{"compound": "a Si dangling bond (backed by three N) with As in place of the Si near the interface of Si3N4 on the polar faces of Al0.25Ga0.75N", "system": "1.0 Å into the amorphous Si3N4 from interface 2, the N face, (000-1), of Al0.25Ga0.75N against Si3N4", "method": "HSE06", "remark": "one site in one model; this method missed its lab check", "isotropic part of the 14N hyperfine tensor at the atom with the largest spin, charge state +1 [MHz]": 25.4}